Calculated properties

## rhombohedral SnBiSbTe4 in R3m, nanosheet, 1L
DFT-LDA results
remark: doubtful
electron affinity: 4.43 eV

## tetragonal SrPd2Ge2 (100) surface in I4/mmm, 4.4-Å-thick slab
DFT (PBEsol) results
mean nearest-neighbour (NN) spacing: 2.568 Å
separation of the film's two opposite outermost atomic planes: 2.524 Å
shortest interatomic distance: 2.460 Å